Computed values

| crystal | system | theory | remark | projectile kinetic energy at 42.8 fs [eV] | projectile kinetic energy at 66.8 fs [eV] | projectile kinetic energy at 84.8 fs [eV] | projectile kinetic energy at 101.3 fs [eV] | projectile kinetic energy at 117.8 fs [eV] | projectile kinetic energy at 134.3 fs [eV] |
|---|---|---|---|---|---|---|---|---|---|
| β-Si3N4(0001) with 6.0 F and 6.0 NH per nm² | one impact of a neutral 25 eV Ar atom, incident along the normal, aimed at a point 0.1 Å from the highest Si atom, on a line that passes 0.93 Å from F 1.1 Å above the top and 0.10 Å from Si 0.1 Å below the top, slab at 0 K, depths below the host's highest atom, negative above it | r2SCAN molecular dynamics | one trajectory, not a mean | 1.52 | 1.94 | 2.62 | 2.83 | 2.85 | 2.83 |